DFT results

Task: estimate the PBEsol+SOC result for C2TaZr (P-3m1).
Answer: density of states within about 0.4 eV of the Fermi level 0.265 states/eV per atom

Q: What does GGA-PBEsol give for Hg4S2SeSn4Te5 (P2/m)?
A: The volume is 26.4 Å³/atom.

Q: What does GGA-PBEsol give for CoGe2Hf (P4/nmm)?
A: The elastic constant C33 is 200.9 GPa, the elastic constant C44 is 103.2 GPa, the Poisson's ratio (Hill average) is 0.256, the longitudinal speed of sound in a polycrystal is 4.985 km/s, the transverse speed of sound in a polycrystal is 2.855 km/s and the elastic Debye temperature is 380.2 K.

Task: estimate the N12 result for AgFePd2 (P4/mmm).
Answer: orbital moment of the most magnetic element 0.075 μB